Calculated properties

Q: What does RPBE + Boltzmann transport give for hafnium lead carbide MAX phase (remark: the same calculation in r2SCAN missed its lab check)?
A: The electron-phonon resistivity at 373 K along [100] is 16.2 micro-ohm cm, the c-axis phonon-limited resistivity at 373 K is 76.7 micro-ohm cm and the direction-averaged phonon-limited resistivity at 373 K is 22.0 micro-ohm cm.

Task: estimate the PBEsol + Boltzmann transport result for ScOs2 (P6_3/mmc) (remark: the same calculation in r2SCAN missed its lab check; the mean free path is too short for Boltzmann transport to be reliable).
Answer: electron-phonon resistivity at 373 K along [100] 112 micro-ohm cm, c-axis phonon-limited resistivity at 373 K 39.8 micro-ohm cm and direction-averaged phonon-limited resistivity at 373 K 69.8 micro-ohm cm

Q: What does r²SCAN+SOC + Boltzmann transport give for B19 AuCd (Pmma) (remark: the same calculation in r2SCAN missed its lab check)?
A: The electron-phonon resistivity at 373 K along [100] is 10.6 micro-ohm cm, the electrical resistivity due to phonon scattering at 373 K, current along b is 13.1 micro-ohm cm, the c-axis phonon-limited resistivity at 373 K is 12.9 micro-ohm cm and the direction-averaged phonon-limited resistivity at 373 K is 12.1 micro-ohm cm.

Task: estimate the r²SCAN+SOC + Boltzmann transport result for AlB2-type NbB2 (P6/mmm) (remark: the same calculation in r2SCAN missed its lab check).
Answer: electron-phonon resistivity at 373 K along [100] 13.5 micro-ohm cm, c-axis phonon-limited resistivity at 373 K 13.2 micro-ohm cm and direction-averaged phonon-limited resistivity at 373 K 13.4 micro-ohm cm

Task: estimate the PBEsol + Boltzmann transport result for V2AlC MAX phase (P63/mmc) (remark: the same calculation in r2SCAN missed its lab check).
Answer: electron-phonon resistivity at 373 K along [100] 16.5 micro-ohm cm, c-axis phonon-limited resistivity at 373 K 64.7 micro-ohm cm and direction-averaged phonon-limited resistivity at 373 K 22.0 micro-ohm cm

Task: estimate the PBEsol + Boltzmann transport result for delta-Ni5Ga3 (with b the longer of the a and b axes) (remark: the same calculation in r2SCAN missed its lab check).
Answer: electron-phonon resistivity at 373 K along [100] 15.1 micro-ohm cm, electrical resistivity due to phonon scattering at 373 K, current along b 20.8 micro-ohm cm, c-axis phonon-limited resistivity at 373 K 16.7 micro-ohm cm and direction-averaged phonon-limited resistivity at 373 K 17.3 micro-ohm cm

Q: What does RPBE + Boltzmann transport give for hexagonal close-packed zinc?
A: The electron-phonon resistivity at 373 K along [100] is 9.33 micro-ohm cm, the c-axis phonon-limited resistivity at 373 K is 13.1 micro-ohm cm and the direction-averaged phonon-limited resistivity at 373 K is 10.3 micro-ohm cm.

Task: estimate the PBEsol + Boltzmann transport result for Ru2Al3 (I4/mmm) (remark: the same calculation in r2SCAN missed its lab check).
Answer: electron-phonon resistivity at 373 K along [100] 8.63 micro-ohm cm, c-axis phonon-limited resistivity at 373 K 29.0 micro-ohm cm and direction-averaged phonon-limited resistivity at 373 K 11.3 micro-ohm cm

Task: estimate the r²SCAN+SOC + Boltzmann transport result for β-molybdenum monoboride (Cmcm) (remark: the same calculation in r2SCAN missed its lab check).
Answer: electron-phonon resistivity at 373 K along [100] 21.9 micro-ohm cm, electrical resistivity due to phonon scattering at 373 K, current along b 16.9 micro-ohm cm, c-axis phonon-limited resistivity at 373 K 14.2 micro-ohm cm and direction-averaged phonon-limited resistivity at 373 K 17.1 micro-ohm cm

Task: estimate the r²SCAN + Boltzmann transport result for tetragonal zirconium trialuminide (Strukturbericht D0_23) (remark: this method missed its lab check).
Answer: electron-phonon resistivity at 373 K along [100] 11.1 micro-ohm cm, c-axis phonon-limited resistivity at 373 K 21.8 micro-ohm cm and direction-averaged phonon-limited resistivity at 373 K 13.3 micro-ohm cm

Task: estimate the RPBE + Boltzmann transport result for titanium aluminum carbide 312 MAX phase (remark: the same calculation in r2SCAN missed its lab check).
Answer: electron-phonon resistivity at 373 K along [100] 17.8 micro-ohm cm, c-axis phonon-limited resistivity at 373 K 92.9 micro-ohm cm and direction-averaged phonon-limited resistivity at 373 K 24.4 micro-ohm cm

Q: What does RPBE + Boltzmann transport give for SrCu2Si2 (I4/mmm) (remark: the same calculation in r2SCAN missed its lab check)?
A: The electron-phonon resistivity at 373 K along [100] is 16.3 micro-ohm cm, the c-axis phonon-limited resistivity at 373 K is 10.2 micro-ohm cm and the direction-averaged phonon-limited resistivity at 373 K is 13.6 micro-ohm cm.